Calculated properties

According to PET-OMat corrected by r2SCAN, by classical dynamics, Bi4O9Sm2 in No. 3 (element: O, temperature: 1200, vacancies: 2) has a log10 of the O tracer diffusion coefficient (or its upper bound) at 1200 K with 2% O vacancies, from MD with a DFT-corrected potential of -5.51 cm²/s, a log₁₀ σ_O (ionic, 1200 K, 2% of O sites vacant, value or upper limit) of -0.03 log₁₀ of S/cm and an Ea for O diffusion (2% O-site vacancies, DFT-corrected MLIP-MD) of 0.58 eV.

According to PET-MAD corrected by r2SCAN, by classical dynamics, O3W in No. 14 (element: O, temperature: 1200, vacancies: 2) has a log10 of the O tracer diffusion coefficient (or its upper bound) at 1200 K with 2% O vacancies, from MD with a DFT-corrected potential of -6.85 cm²/s, a log₁₀ σ_O (ionic, 1200 K, 2% of O sites vacant, value or upper limit) of -1.36 log₁₀ of S/cm and an Ea for O diffusion (2% O-site vacancies, DFT-corrected MLIP-MD) of 0.50 eV.

At the PET-MAD corrected by r2SCAN+U, by classical dynamics level, AlBi2CoO6 in No. 146 (element: O, temperature: 1200, vacancies: 2) shows a log10 of the O tracer diffusion coefficient (or its upper bound) at 1200 K with 2% O vacancies, from MD with a DFT-corrected potential of -7.00 cm²/s, a log₁₀ σ_O (ionic, 1200 K, 2% of O sites vacant, value or upper limit) of -1.35 log₁₀ of S/cm and an Ea for O diffusion (2% O-site vacancies, DFT-corrected MLIP-MD) of 0.64 eV.

According to PET-MAD corrected by r2SCAN, by classical dynamics, Ba2PbZrO6 in Fm-3m (element: O, temperature: 1200, vacancies: 2) (remark: an upper limit) has a log10 of the O tracer diffusion coefficient (or its upper bound) at 1200 K with 2% O vacancies, from MD with a DFT-corrected potential of -6.82 cm²/s and a log₁₀ σ_O (ionic, 1200 K, 2% of O sites vacant, value or upper limit) of -1.88 log₁₀ of S/cm.